- CaSiCl (space group R-3m, No. 166): HSE06 calculated least direct gap 1.81 eV, calculated band gap with spin-orbit coupling 0.49 eV
- Hf3FeAl3Ge2 (space group P-62m, No. 189): r²SCAN states at the Fermi level per eV per atom of its element (Hf 5d) 0.88, states at the Fermi level per eV per atom of its element (Fe 3d) 0.99, states at the Fermi level per eV per atom of its element (Al 3p) 0.17, states at the Fermi level per eV per atom of its element (Ge 4s) 0.011, states at the Fermi level per eV per atom of its element (Ge 4p) 0.090
- Cs3Rb2NpO6 (space group C2/m): r2SCAN + spin-orbit coupling valence spin splitting 0.00 meV, valence spin splitting coefficient α 0.00 eV Å, conduction spin splitting 0.00 meV, conduction spin splitting coefficient α 0.00 eV Å
- Sc2CuSi (space group P2_1/m, No. 11): r²SCAN shear modulus 55.9 GPa, Young's modulus 141 GPa, Poisson ratio 0.26, density 4.17 g/cm³, hydrostatic bulk modulus 94.7 GPa, universal anisotropy index 0.87
- Sr2Pt4GaSi3 (space group P-4m2, No. 115): r²SCAN permittivity at 633 nm (ε1) -8.6, permittivity at 633 nm (ε2) 14
- Rb3AgCd2F9 (space group P-3m1, No. 164): r²SCAN volume 17 Å³/atom
- Er2Ge2O7 (space group P41212): r²SCAN mean electron effective mass 0.44 m_e
- TiIr2Pt (space group P4/mmm, No. 123): r²SCAN unscreened plasma energy of free electrons 5.40 eV, least unscreened plasma energy over polarisations 4.98 eV, sunlight absorbed by an opaque piece 39 %, daylight through a 10 nm film 7 %, width of hyperbolic range 0.00 eV, mean interband ε2 from 800 to 2500 nm 24
- IrMoO6 (space group P2_1/c, No. 14): r²SCAN states at the Fermi level per eV per atom of its element (Ir 5d) 0.43, states at the Fermi level per eV per atom of its element (Mo 4d) 0.048, states at the Fermi level per eV per atom of its element (O 2p) 0.12
- Ba5Al2Sn5 (space group C2/m, No. 12): r²SCAN volume 37 Å³/atom
- Y5CuTe4 (space group I4/m): r2SCAN+rVV10 bulk modulus 62 GPa
- BaNi2SbAs (space group P4/nmm, No. 129): r²SCAN interband ε2 (0.5 eV) 47, interband ε2 (0.75 eV) 34, interband ε2 (1 eV) 26, interband ε2 (1.25 eV) 13, interband ε2 (1.5 eV) 11, interband ε2 (2 eV) 7.4
- TlCaCeBr6 (space group P-31c): r2SCAN+U net magnetic moment 0.1 μB/atom
- Ba2Au7Zn (space group P-4m2): r²SCAN resistivity times mean free path along worst axis 32.7 ×10⁻¹⁶ Ω m²
- MnP2S6 (space group R3): r2SCAN+rVV10 volume 21 Å³/atom
- YCo4Al (space group P-6m2, No. 187): r²SCAN width of hyperbolic range 0.00 eV, mean interband ε2 from 800 to 2500 nm 51